crystal & method & remark & ΔE$_{rxn}$ (species adsorbed separately) [eV] \\
\hline
the reaction SiH3F* → SiH2F* + H* on Si-terminated NbSi2(10-12) & optB88-vdW//rev-vdW-DF2 & not checked against measurements & -0.41 \\